r2SCAN shifted to the HSE06 gap + SOC predicts that RaSrPo2 (R-3m, No. 166) has a refractive index at 589 nm (across c) of 3.07 and a refractive index at 589 nm (along c) of 3.10.

r2SCAN+U shifted to the HSE06 gap gives Na2Ba3Cr4F20 (P21/c, No. 14) a refractive index at 589 nm (at 11° from a) of 1.52, a refractive index at 589 nm (at 26° from c) of 1.52 and a refractive index at 589 nm (along b) of 1.53.

r2SCAN shifted to the HSE06 gap gives Eu2SF2 (P-3m1) a refractive index at 589 nm (across c) of 2.49 and a refractive index at 589 nm (along c) of 2.52.

r2SCAN shifted to the HSE06 gap gives RbLaPd2H6 (C2/c, No. 15) a refractive index at 589 nm (along b) of 2.35, a refractive index at 589 nm (at 43° from a) of 2.32 and a refractive index at 589 nm (at 18° from c) of 3.99.

r2SCAN+rVV10 shifted to the HSE06 gap gives NaAgSr2Cl6 (R3, No. 146) a refractive index at 589 nm (across c) of 1.70 and a refractive index at 589 nm (along c) of 1.69.

r2SCAN shifted to the HSE06 gap gives BaSbF5 (Pbcm, No. 57) a refractive index at 589 nm (along a) of 1.60, a refractive index at 589 nm (along b) of 1.60 and a refractive index at 589 nm (along c) of 1.64.

r2SCAN shifted to the HSE06 gap predicts that YBiHgO4 (C2/m, No. 12) has a refractive index at 589 nm (along b) of 2.25, a refractive index at 589 nm (nearly perpendicular to the bc plane) of 2.32 and a refractive index at 589 nm (at 8° from c) of 2.51.

r2SCAN shifted to the HSE06 gap predicts that YbPuO4 (R-3m) has a refractive index at 589 nm (across c) of 2.34 and a refractive index at 589 nm (along c) of 2.54.

r2SCAN+U shifted to the HSE06 gap predicts that VO2 (Pnma) has a refractive index at 589 nm (along a) of 2.48, a refractive index at 589 nm (along b) of 2.51 and a refractive index at 589 nm (along c) of 2.69. Measurements on VO2 (P21/c) find a refractive index of 2.76 (at 3400 nm) and a refractive index of 2.51 (at 630 nm).

r2SCAN+U shifted to the HSE06 gap gives V2O3(OH)3 (P-1, No. 2) a refractive index at 589 nm (at 21° from a) of 1.34, a refractive index at 589 nm (at 30° from c) of 1.89 and a refractive index at 589 nm (at 32° from b) of 2.06.

r2SCAN+rVV10 shifted to the HSE06 gap predicts that Rb2TlPaTe4 (P2/m, No. 10) has a refractive index at 589 nm (nearly perpendicular to the ab plane) of 2.70, a refractive index at 589 nm (along b) of 3.43 and a refractive index at 589 nm (at 7° from a) of 3.69.

r2SCAN+rVV10 shifted to the HSE06 gap predicts that CuAu2F8 (P-1, No. 2) has a refractive index at 589 nm (nearly perpendicular to the ac plane) of 1.59, a refractive index at 589 nm (at 32° from c) of 1.88 and a refractive index at 589 nm (at 51° from a) of 1.90.

r2SCAN+rVV10 shifted to the HSE06 gap predicts that ZrSn2F8 (C2/m, No. 12) has a refractive index at 589 nm (at 32° from c) of 1.68, a refractive index at 589 nm (along b) of 1.72 and a refractive index at 589 nm (at 16° from a) of 1.76.

r2SCAN+rVV10 shifted to the HSE06 gap predicts that Ba2HOBr (P3m1, No. 156) has a refractive index at 589 nm (across c) of 1.88 and a refractive index at 589 nm (along c) of 1.89.

r2SCAN shifted to the HSE06 gap predicts that NdSmO2Se (P3m1, No. 156) has a refractive index at 589 nm (across c) of 2.32 and a refractive index at 589 nm (along c) of 2.36.

r2SCAN shifted to the HSE06 gap gives K2Mn3S4 (P2/c, No. 13) a refractive index at 589 nm (perpendicular to the bc plane) of 2.11, a refractive index at 589 nm (along c) of 2.22 and a refractive index at 589 nm (along b) of 2.24.

r2SCAN shifted to the HSE06 gap gives Ca5CuO6 (C2/m, No. 12) a refractive index at 589 nm (along b) of 1.89, a refractive index at 589 nm (at 51° from a) of 1.90 and a refractive index at 589 nm (at 34° from c) of 1.93.

r2SCAN+rVV10 shifted to the HSE06 gap predicts that Rb2AlBr5 (I4mm, No. 107) has a refractive index at 589 nm (across c) of 1.75 and a refractive index at 589 nm (along c) of 1.71.

r2SCAN shifted to the HSE06 gap predicts that La2(CN2)3 (R-3c, No. 167) has a refractive index at 589 nm (across c) of 1.71 and a refractive index at 589 nm (along c) of 2.26.

r2SCAN shifted to the HSE06 gap predicts that FeSi2 (Cmce) has a refractive index at 589 nm (along a) of 6.15, a refractive index at 589 nm (along b) of 5.93 and a refractive index at 589 nm (along c) of 5.84. As measured, it has a refractive index of 3.991 and a refractive index of 5.6 (β).

r2SCAN+U shifted to the HSE06 gap predicts that Al4Cr2O9 (P-3c1, No. 165) has a refractive index at 589 nm (across c) of 1.92 and a refractive index at 589 nm (along c) of 1.91.

r2SCAN shifted to the HSE06 gap + SOC gives Cs2BiWO4(PO4) (Ibca, No. 73) a refractive index at 589 nm (along a) of 1.86, a refractive index at 589 nm (along b) of 1.88 and a refractive index at 589 nm (along c) of 1.83.

r2SCAN+rVV10 shifted to the HSE06 gap gives lead(II) selenide (P63/mmc, No. 194) a refractive index at 589 nm (across c) of 3.57 and a refractive index at 589 nm (along c) of 5.21. In the lab, PbSe (Fm-3m) shows a refractive index of 4.64 (at 826.6 nm) and a refractive index of 4.59 (298 K, wavelengths above 3 um).

r2SCAN shifted to the HSE06 gap predicts that Rb3Nb3O6(BO3)2 (P31m, No. 157) has a refractive index at 589 nm (across c) of 2.04 and a refractive index at 589 nm (along c) of 2.02.

r2SCAN shifted to the HSE06 gap predicts that BaSc2S4 (Cmcm, No. 63) has a refractive index at 589 nm (along a) of 2.75, a refractive index at 589 nm (along b) of 2.68 and a refractive index at 589 nm (along c) of 2.78.

r2SCAN+rVV10 shifted to the HSE06 gap predicts that IrTe2Cl (R3m, No. 160) has a refractive index at 589 nm (across c) of 4.93 and a refractive index at 589 nm (along c) of 3.90.

r2SCAN shifted to the HSE06 gap gives K2DyHoO4 (P2/m, No. 10) a refractive index at 589 nm (perpendicular to the ab plane) of 1.78, a refractive index at 589 nm (along a) of 1.86 and a refractive index at 589 nm (along b) of 1.86.

r2SCAN shifted to the HSE06 gap gives RbK2GdNb2O8 (P-3m1, No. 164) a refractive index at 589 nm (across c) of 1.79 and a refractive index at 589 nm (along c) of 1.86.

r2SCAN+rVV10 shifted to the HSE06 gap gives Cs2Pt3S4 (Fmmm, No. 69) a refractive index at 589 nm (along a) of 2.70, a refractive index at 589 nm (along b) of 2.71 and a refractive index at 589 nm (along c) of 2.57.

r2SCAN+rVV10 shifted to the HSE06 gap predicts that tin(IV) iodate (P-1, No. 2) has a refractive index at 589 nm (at 36° from a) of 2.01, a refractive index at 589 nm (at 45° from c) of 2.12 and a refractive index at 589 nm (at 24° from b) of 2.18.

r2SCAN shifted to the HSE06 gap + SOC gives Fr3IF2 (Immm, No. 71) a refractive index at 589 nm (along a) of 1.72, a refractive index at 589 nm (along b) of 1.72 and a refractive index at 589 nm (along c) of 1.70.

r2SCAN+rVV10 shifted to the HSE06 gap gives (NH4)2Cu(PO3F)2·2H2O (C2/m, No. 12) a refractive index at 589 nm (perpendicular to the bc plane) of 1.50, a refractive index at 589 nm (along c) of 1.50 and a refractive index at 589 nm (along b) of 1.56.